DFT results

Compound; Space group; System; Functional; Remark; Substitution energy [eV]
rock-salt titanium(IV) carbide; -; chlorine atom occupying a carbon lattice site (Cl(C)), 1 in every 27 substituted; SevenNet-l3i5 (machine-learned potential); -; -0.52
Cu4Ga3AlSe8; P1, no. 1; arsenic atom occupying a selenium lattice site (As(Se)) (site 4 of 8), 1 in every 16 substituted; SCAN+rVV10; doubtful: it includes the strain energy of another functional's geometry; 1.25